| Formula | Symmetry | Method | High-frequency dielectric constant (HSE06) |
|---|---|---|---|
| Cs2 Pt1 Te2 | C2/m, No. 12 | HSE06, on the structure from r2SCAN+rVV10 | 5.99 |